First-principles data

Ti3Ge in Cmcm by mBEEF => density of states within about 0.2 eV of the Fermi energy 0.809 states/eV per atom
Sc₂PBi in P6₃/mmc, +1.5% biaxial strain in the (11-20) plane by r2SCAN+SOC => density of states within about 0.2 eV of the Fermi energy 0.497 states/eV per atom, total energy per atom referenced to zero strain 4.058 meV/atom, average in-plane normal stress (+ tensile, − compressive) 1.770 GPa
MgSrPO₄F in C2/c by DFT-PBEsol => polycrystalline shear modulus in the Voigt-Reuss-Hill approximation 44.89 GPa, aggregate Young's modulus Y (VRH) 116.2 GPa, Poisson's ratio from the Hill-averaged bulk and shear moduli 0.294, polycrystalline P-wave velocity 6.319 km/s, transverse elastic wave velocity in the polycrystal 3.413 km/s
Ba in Im-3m, -3% biaxial strain in the (001) plane by HSEsol => density of states within about 0.2 eV of the Fermi energy 1.063 states/eV per atom, average band velocity magnitude at EF 4.284 10⁵ m/s, total energy per atom referenced to zero strain 3.648 meV/atom, average in-plane normal stress (+ tensile, − compressive) -0.300 GPa
Ni₃RuSi₈ in Pm3̄m, +2.4% biaxial strain in the (001) plane, other dimensions held by DFT-PBEsol (remark: doubtful) => total energy per atom referenced to zero strain 16.43 meV/atom
Au₂RbKCs₂P₂ in Pm, at 4 GPa by DFT-PBEsol (remark: without LO-TO splitting) => top zone-centre optical mode 338 1/cm
Y₆C₃Se₂S in C2/m by DFT-r2SCAN => V/N 19.8 Å^3/atom
ZnMgSe₂ in R3m, -2.4% biaxial strain in the (0001) plane by SevenNet-l3i5 (machine-learned potential) => V/N 24.6 Å^3/atom
Ta₂SrS₅O in Cm, +2% uniaxial strain along [001], other dimensions held by DFT-r2SCAN => theoretical bandgap 1.58 eV
Pt₅PdCo₂ in I4/mmm by EAM (force field) (remark: without LO-TO splitting) => top zone-centre optical mode 229 1/cm
Sn3Si2 in R3m by DFT-r2SCAN => mass per unit volume 4.765 g/cc, nearest-neighbor distance averaged over all atoms 2.576 angstrom, cell length a 4.334 angstrom, c-axis lattice parameter 53.01 angstrom, mean separation ⟨d⟩ between silicon and its 4 closest neighbors 2.596 angstrom
Ga₄SiO₄ in I4̄ by DD-PBE0+SOC => theoretical bandgap 2.43 eV
NiPtCo₂ in I4/mmm, -3% biaxial strain in the (100) plane by DFT-PBEsol => magnetic moment 1.13 Bohr magnetons per atom
TlYTe₂ in R3̄m by HLE17 => theoretical smallest valence-to-conduction band gap at the same k-point 1.767 eV
ScCdCuS₃ in Cm by SevenNet-l3i5 (machine-learned potential) => lowest optical-branch frequency at the BZ center (negative for an imaginary mode) 51.17 1/cm
K₃RbN₄F₂ in Cm by PET-MAD-S 1.6 (machine-learned potential) (remark: without LO-TO splitting) => top zone-centre optical mode 1947 1/cm